First-principles data

Q: What does harmonic transition-state theory on rev-vdW-DF2 give for the surface reaction RuF5* → RuF4* + F* on aluminum-terminated RuAl(100) precovered with 4.7 C2H5/nm² (surface cell area 1.07 nm²) (remark: this method missed its lab check on clean surfaces' barriers; the layer rearranges into a higher form than its reference, and a lower one may exist; it may split as it lands; may be too fast, as any rise to the separated fragments isn't counted)?
A: The decadic logarithm of the forward rate coefficient in s⁻¹ at 200 °C is 4.6, the decadic logarithm of the forward rate coefficient in s⁻¹ at 300 °C is 6.1 and the decadic logarithm of the forward rate coefficient in s⁻¹ at 400 °C is 7.2.

Q: What does r2SCAN ΔSCF on r2SCAN+rVV10 geometries give for a surface Zn atom (bonded to 4 O; 1.3 Å below the adsorbate-free surface's top heavy atom) beside intact adsorbed HCOOH on hydroxylated wurtzite ZnO(0001) (5.6 bridging OH/nm²) (coverage = 0.92/nm2) (remark: the slab has an unscreened polarization field; at best metastable, as a reacted form is lower; a bond of the surface opens)?
A: The core-hole screening contribution to the Zn 2p3/2 BE shift relative to the substrate signal is 0.22 eV.

Task: estimate the PBEsol on r2SCAN geometries result for Ir diffusing by the vacancy mechanism in TiC (titanium carbide) (Fm-3m, #225) (at a C lattice site with a paired C vacancy, rich limits bounded by the pure elements or by spontaneously forming vacancies, no competing compounds included) (remark: the same calculation in r2SCAN missed its lab check; diffusion in real samples may be far faster).
Answer: activation energy for diffusion including vacancy formation in the titanium-rich limit 1.90 eV and activation energy for diffusion including vacancy formation in the carbon-rich limit 2.57 eV

Q: What does HSE06 at r2SCAN's lattice give for a pair made of Hf-site Ti and interstitial O in monoclinic hafnium oxide (P2_1/c, #14) (C1-symmetric defect with net charge +1)?
A: The O-O bond distance at the defect site is 1.341 Å.

Q: What does ωB97X-D3(BJ) give for the vapor-phase conversion of SiH(CH3)3 and CH3 into Si(CH3)3 and CH4 by an abstraction mechanism?
A: The C-H bond length in the second product (bond formed by the reaction) is 1.10 Å, the MBO of the newly formed C–H bond in product 2 is 1.00 and the Hirshfeld charge on C in the second product is -0.17 e.

Q: What does B3LYP-D4/C-PCM give for the transition state in the aqueous oxidation of the Ge-Ge bond of GeH(GeH3)2-GeH3 (a cluster model of germanium) by ClO⁻ (3 further explicit waters, etchant at 1 mol/L, one-step oxidation; at this point: 2 Ge-O bonds form, Ge-Ge breaks and O-Cl breaks)?
A: The Ge(central)–Ge(leaving) bond length is 2.577 Å, the modulus of the imaginary frequency ωi is 410 cm-1, the forming Ge–O bond distance is 2.467 Å and the entering group–reaction centre–leaving group angle is 49 deg.

Q: What does DFT-PBEsol give for the Σ3 (111)[1-10] STGB in RhAl (CsCl structure) (pulled along its normal at 0 K with the lateral lattice held, 28-site bicrystal 4.2 Å across at its narrowest with boundaries 12 Å apart) (remark: not checked against measurements)?
A: The (σ_max − σ_max,bulk)/σ_max,bulk, bulk pulled the same way in its primitive cell is -30.1 %.

Task: estimate the rev-vdW-DF2 result for an ordered monolayer of the sulfonic acid C4H10O3S (R-SO3H → RSO3* + H*, R = butyl, H* on a surface anion) on pristine AlN(10-10) (coverage 2.59 molecules nm⁻², 2 per surface cell) (remark: this kind of calculation missed its lab check; such changes were mostly too negative).
Answer: surface-dipole contribution to the work function change on coating (vacuum-level step, no band bending) -0.37 eV

Task: estimate the DFT (r2SCAN) result for (O2)_i in a-InZnO (In:Zn = 2:1) (at a void-side site where it stays a triplet O2 at charge 0, held by an O–Zn bond of 2.45 Å and an O–In bond of 2.59 Å) (remark: a learned potential made the glass; not checked against measurements, and a related check on crystals missed; one site in one model; includes a lasting rearrangement of the glass; in a larger cell the conduction band may take its electrons).
Answer: Ec − ε(1-/2-) -0.20 eV

Q: What does LC-ωPBE-D3(BJ)/SMD//B3LYP-D4 give for the aqueous-phase oxidation of Ge(SiH3)(OH)F-SiH3 (a model cluster for SiGe) with H2O2 at the Ge-Si bond (stepwise oxidative pathway, 1 M etchant, 3 added explicit waters) (remark: this method missed its lab check)?
A: The ΔG of the reactant complex vs. separated reactants (25 °C) is 21.0 kJ mol⁻¹, the ΔG(IM1) vs. separated reactants (bond intact, 25 °C) is 77.8 kJ mol⁻¹, the relative Gibbs free energy of intermediate 2 at 25 °C (bond broken and not replaced, separated reactants = 0) is 52.0 kJ mol⁻¹, the Gibbs energy of the third transition state relative to the separated reactants (Ge-O forms, O-O breaks and 3 H transfers, 25 °C) is 107.3 kJ/mol and the product-complex free energy at 25 °C, referenced to the free reactants is -429.1 kJ mol⁻¹.

Q: What does ωB97M-V/SMD//B3LYP-D4 give for rupture of the Si–N bond of Si(CH3)2(NH2)-NHSiH3 (a molecular model of SiCN) in water on attack by HO2⁻ (whose O–O linkage stays intact) (explicit solvation by 3 further H2O, 1 mol dm⁻³ etchant, by an associative mechanism) (remark: this method missed its lab check; ωB97M-V's Si-N barriers are far below those from measured etch rates)?
A: The in vacuo electronic energy contribution to the free energy of activation at 25 °C is -28.7 kJ mol⁻¹, the implicit solvation term in ΔG‡ (25 °C) is 40.0 kJ mol⁻¹, the ΔZPVE term in ΔG‡ (25 °C) is 7.2 kJ mol⁻¹, the thermal correction to ΔH‡ at 25 °C (ZPE not included) is -4.3 kJ mol⁻¹ and the entropic barrier −TΔS‡ at 25 °C is 63.5 kJ mol⁻¹.

Task: estimate the DFT (r2SCAN) result for Mg on Ga's site next to Si on Ga's site in zinc-blende GaAs (F-43m) (charge 0, Cs symmetry, local vibrational mode: the 3rd highest of 6).
Answer: harmonic wavenumber ν̃ 365 cm-1, harmonic vibrational frequency (64-site supercell, single k-point) 371 cm-1 and harmonic wavenumber for ²⁸Si → ³⁰Si isotopic substitution at the Si atom of the defect 355 cm-1